compound; space group; system; functional; remark; work function [eV]; experiment
SrIrIn2; -; slab model of the (001) surface, ca. 8 Å thick, outermost indium exchanged for gallium; rMS-RPBEl; doubtful; 3.54; -
SrCa2Al; P4mm; (110) facet, t_film = 5.4 Å; r2SCAN+rVV10; -; 2.77; -
ScNbSi; P4/nmm; (001) facet, t_film = 14.6 Å; PBEsol; -; 2.84; -
HfTaVC2; R3m; (11-20) facet, t_film = 7.8 Å; PBEsol; -; 3.38; -
Sc5Co; C2/m; (100) facet, t_film = 5.1 Å; HSEsol; -; 3.49; -
BaIr2; P4332; (001) surface, 8.4 Å film; HSE06; -; 3.29; -
FeTa2O6; C2/m; (010) facet, t_film = 5.6 Å; PBEsol; -; 3.47; -
Au6CuIn2; P42/mnm; (001) facet, t_film = 4.0 Å; r2SCAN; doubtful; 4.05; -
ZrInSeS; R3m; (11-20) facet, t_film = 5.4 Å; PBEsol; -; 4.21; -
CuIn5; I4/mcm; (100) facet, t_film = 10.4 Å; WC; -; 3.86; -
Mn2Ga3; P4/m; (110) facet, t_film = 8.5 Å; r2SCAN; -; 4.14; -
HfZrNb2Si2; I4mm; (100) surface, 3.8 Å film; vdW-DF3-opt1; -; 4.01; -
ScAuAg; P4/nmm; (100) facet, t_film = 3.5 Å; HSE06; -; 4.00; -
Au4Ag5In; C2/m; (100) facet, t_film = 14.5 Å; HSE06; doubtful: the k-mesh, or the interpolation on it, may be too coarse; 4.39; -
LaRuIn4; -; (001) film, about 15 Å thick (on the ordered crystal's own axes), with Al for the outermost In; PBEsol; -; 3.31; -
ZrNi2Si; -; slab model of the (10-10) surface, slab thickness of about 10 Å, indexed in the ordered cell, Ni atoms nearest the surface replaced with Pd; r2SCAN; -; 3.70; -
Mo3GeSi5; Imm2; (110) facet, t_film = 12.2 Å; r2SCAN+SOC; -; 4.54; -
Ti2WCu4Al; P21/m; (010) facet, t_film = 8.4 Å; r2SCAN; -; 3.85; -
HfN; P63/mmc; (10-10) facet, t_film = 5.4 Å; r2SCAN; -; 3.99; HfN (Fm-3m): work function 3.7 eV
Ag2Cu4Al; R3m; (11-20) facet, t_film = 4.1 Å; r2SCAN+D3(BJ)-ATM; -; 4.45; -
Y4PdNi; C2/c; (001) facet, t_film = 5.1 Å; GAM; -; 2.85; -
Nb4AlC2As; P-6m2; (11-20) facet, t_film = 6.4 Å; r2SCAN+D3(BJ); -; 3.79; -
Ta4Mo3; C2/m; (100) facet, t_film = 10.1 Å; r2SCAN; -; 4.13; -
Sr2As; I4/mmm; (100) facet, t_film = 7.1 Å; r2SCAN; -; 2.56; -
YCuBi2; P4/nmm; (100) facet, t_film = 9.0 Å; HSE06; -; 3.93; -
Ca8Mg2In; Imm2; (010) surface, 8.8 Å film; HSE06; -; 2.88; -
SrY4In5; P4/mmm; (110) facet, t_film = 10.6 Å; HSE12s; -; 3.49; -
Au2Al; -; (001) film, about 11 Å thick; PBEsol; -; 4.67; -
BaLaPd2P2; P-3m1; (11-20) surface, 4.2 Å film; r2SCAN+SOC; -; 3.10; -
Ta2Nb2C3; R-3m; (10-11) surface, 10.7 Å film; optB88-vdW; doubtful: the cells may differ in a second way, such as a distortion that only some of them made, so their differences needn't come from the stated change; 4.75; -
CaZn2GaAl; I-4m2; (100) facet, t_film = 8.1 Å; EV93; doubtful; 3.44; -
SrIr2CuGa4; R-3m; (11-20) facet, t_film = 4.2 Å; vdW-DF-cx; -; 3.04; -